Simulation summary

BaVSn₂F₈ (P1̄), (110) surface, film thickness 10.4 Å | r²SCAN | largest spin moment on one atom 2.388 μB
hexagonal Gd2O3 (P-3m1), (0001) surface, 11.7 Å film | r²SCAN | largest spin moment on one atom 6.752 μB
Cs₂PuO₂Cl₄ (cesium plutonyl chloride) (C2/m), (001) surface, film thickness 11.8 Å | GGA-PBEsol | largest spin moment on one atom 1.641 μB
USbSe (P4/nmm) | HSEsol | largest spin moment on one atom 2.730 μB [observed: ordered moment = 1.5 μB (ZrSiS type, for U)]